an As dangling bond (backed by one As, one Ga and one In) with O in place of the As near the interface of Al2O3 on As-terminated In0.5Ga0.5As(001), 1.3 Å into the In0.5Ga0.5As from interface 2, the lower As-terminated (001) face of In0.5Ga0.5As against Al2O3 by HSE06 (remark: one site in one model; shallow levels aren't counted; the defect moves or rebonds away from this site) -> stable defect charge at E_F − E_V = 0, with E_V that of In0.5Ga0.5As 0.00 e, most stable defect charge when the Fermi energy is at the bottom of the In0.5Ga0.5As conduction band -1 e